crystal & symmetry & case & theory & remark & effective mass of electrons [m0] \\
\hline
ordered WSe$_{1.75}$S$_{0.25}$ & R3m, rhombohedral & isolated sheet, number of layers: 2 & PBE+D3(BJ) & - & 0.67 \\
As$_{3}$SbSe$_{3}$Te$_{3}$ & - & isolated sheet & DFT (PBEsol) & - & 0.10 \\
Ga$_{2}$GeSiO$_{7}$ & Cm, monoclinic & - & rSCAN & - & 0.35 \\
InSbSe$_{3}$ & R3m, rhombohedral & - & LDA (VWN) & - & 0.22 \\
MoO2Br2 & Cc & sheet, 2 layers & vdW-DF2 & - & 0.70 \\
Cs$_{4}$SnPb$_{3}$I$_{12}$ & Pm, monoclinic & - & DFT (PBE) & - & 0.58 \\
ordered LiGa$_{0.5}$In$_{0.5}$O$_{2}$ & C222$_{1}$, orthorhombic & - & AM05 & - & 0.39 \\
Cu$_{3}$BrI$_{2}$ & Imm2, orthorhombic & - & DFT (PBE) & - & 0.15 \\
hafnium germanate & C2/m, monoclinic & - & DFT (PBE) & - & 0.50 \\
NbMoReS6 & Cm & - & DFT-LDA & - & 0.86 \\
SnGeS2Se2 & Pm & - & r2SCAN+rVV10 & - & 0.41 \\
ordered Zn$_{0.5}$Cd$_{0.5}$Sc$_{2}$O$_{4}$ & R3m, rhombohedral & - & DFT (PBEsol) & - & 0.51 \\
bismuth(III) sulfide & - & isolated sheet & DFT (PBEsol) & - & 0.14 \\
NaSrPbLaTi$_{4}$O$_{12}$ & P$\bar{4}$2m, tetragonal & - & DFT (PBE) & - & 0.70 \\
CuTeBr & Fddd, orthorhombic & - & PBE+D3(BJ) & - & 0.39 \\
Al$_{6}$P$_{2}$As$_{3}$Sb & Cm, monoclinic & - & DFT (PBEsol) & doubtful & 0.18 \\
GaBAl$_{2}$As$_{2}$Sb$_{2}$ & Cm, monoclinic & - & DFT-LDA & doubtful: the gap is so narrow that the bands may be inverted & 0.07 \\
ordered Sn$_{0.5}$Ge$_{0.5}$Se & Pmc2$_{1}$, orthorhombic & isolated sheet, number of layers: 3 & rev-vdW-DF2 & - & 0.36 \\
ordered AlP$_{0.2}$As$_{0.8}$ & I$\bar{4}$m2, tetragonal & - & MS2 & doubtful & 0.33 \\
aluminium chloride & C2/m, monoclinic & isolated sheet, 1 monolayer & optB88-vdW & - & 1.68 \\
ordered As$_{2}$S$_{1.5}$Se$_{1.5}$ & Cm, monoclinic & - & r2SCAN+rVV10 & - & 0.27 \\
β-tin(IV) nitride & - & - & LAK & - & 0.12 \\
Ag$_{5}$PS$_{4}$ & Cmc2$_{1}$, orthorhombic & - & r2SCAN meta-GGA & - & 0.35 \\
HgSbSeS2 & - & sheet & PBEsol+D3 & - & 0.32 \\
ordered MgZnSi$_{0.5}$Ge$_{0.5}$O$_{4}$ & Cm, monoclinic & - & DFT (PBE) & - & 0.33 \\
otavite (cadmium carbonate) & - & - & PBE+D3(BJ) & - & 0.59 \\
ordered AlAs$_{0.25}$P$_{0.25}$Sb$_{0.5}$ & Pm, monoclinic & - & PBE+D4 & - & 0.34 \\
2H-tungsten telluride & - & isolated sheet, number of layers: 2 & rVV10 & doubtful & 0.32 \\
WSSe & R3m, rhombohedral & isolated sheet, number of layers: 2 & DFT-LDA & doubtful & 0.36 \\
ordered W$_{0.5}$Mo$_{0.5}$TeO$_{6}$ & P4/mmm, tetragonal & - & DFT (PBEsol) & doubtful: the gap is so narrow that the bands may be inverted & 0.24 \\
GeCrTe$_{3}$ & R$\bar{3}$, rhombohedral & isolated sheet, 1 monolayer & rev-vdW-DF2 & doubtful: the gap is so narrow that the bands may be inverted & 0.71 \\
Si$_{3}$Ge$_{2}$Sn & Imm2, orthorhombic & - & DFT-LDA & doubtful: the gap is so narrow that the bands may be inverted & 0.25 \\